Calculated properties

BaNiO4Pd [Imma] | r2SCAN+U | net magnetic moment: 0.29 μB/atom